{"compound": "HgInPS", "space_group": "R3m", "method": "r2SCAN", "formation energy [eV/atom]": -0.34}
{"compound": "BaCuInSn", "space_group": "R3m", "method": "PET-OMat-S (machine-learned potential)", "formation energy [eV/atom]": -0.30}
{"compound": "TiPdGe", "space_group": "P-6m2", "method": "TPSS", "formation energy [eV/atom]": -0.68}
{"compound": "VNi6In", "space_group": "P4/mmm", "method": "r2SCAN", "formation energy [eV/atom]": -0.16}
{"compound": "BaIn2S2Se2", "space_group": "Cccm", "method": "AM05", "remark": "doubtful: it includes the strain energy of another functional's geometry", "formation energy [eV/atom]": -1.03}
{"compound": "KGaSi", "space_group": "P-6m2", "method": "r2SCAN", "formation energy [eV/atom]": -0.19}
{"compound": "Mg2Rh", "space_group": "C2/c", "method": "r2SCAN", "formation energy [eV/atom]": -0.34}
{"compound": "AlBiTe2", "space_group": "C2/c", "method": "optB88-vdW", "remark": "doubtful: it includes the strain energy of another functional's geometry", "formation energy [eV/atom]": -0.22}
{"compound": "VFe4AlGe2", "space_group": "R-3m", "method": "PET-OMat-S (machine-learned potential)", "formation energy [eV/atom]": -0.27}
{"compound": "LiCo2P2", "space_group": "I4/mmm", "method": "r²SCAN+rVV10", "formation energy [eV/atom]": -0.63}
{"compound": "Fe3GaSn2", "space_group": "P6/mmm", "method": "BEEF-vdW", "formation energy [eV/atom]": -0.03}
{"compound": "HfSn2GeO8", "space_group": "Cmmm", "method": "WC", "remark": "doubtful: it includes the strain energy of another functional's geometry", "formation energy [eV/atom]": -2.07}
{"compound": "Y4HfZrP6", "space_group": "Cmmm", "method": "PET-OMat-S (machine-learned potential)", "formation energy [eV/atom]": -1.52}
{"compound": "Pt4SeS3", "space_group": "I-42m", "method": "PBEsol", "formation energy [eV/atom]": -0.39}
{"compound": "Nb3CoIr2Al6", "space_group": "Cmmm", "method": "OFR2", "formation energy [eV/atom]": -0.59}
{"compound": "Pb2HfOS3", "space_group": "Immm", "method": "HSE06", "formation energy [eV/atom]": -1.33}
{"compound": "In4Co4BiSb3", "space_group": "P-43m", "method": "r2SCAN", "formation energy [eV/atom]": 0.08}
{"compound": "Hf3ZrB4", "space_group": "Cm", "method": "r2SCAN", "formation energy [eV/atom]": -0.76}
{"compound": "NbTiSb", "space_group": "P4/nmm", "method": "LDA", "formation energy [eV/atom]": -0.30}
{"compound": "LaYV2O8", "space_group": "I-4m2", "method": "r²SCAN+D3(BJ)", "formation energy [eV/atom]": -3.28}
{"compound": "YAuS2", "space_group": "R-3m", "method": "SCAN+rVV10", "formation energy [eV/atom]": -1.53}
{"compound": "Bi4S3OCl4", "space_group": "P3m1", "method": "r²SCAN+rVV10", "formation energy [eV/atom]": -0.88}
{"compound": "Sc3CPb", "space_group": "Pm-3m", "method": "PET-OMAD-S (machine-learned potential)", "formation energy [eV/atom]": -0.76}
{"compound": "MoNbAl2", "space_group": "P4/mmm", "method": "PET-OMat-S (machine-learned potential)", "formation energy [eV/atom]": -0.18}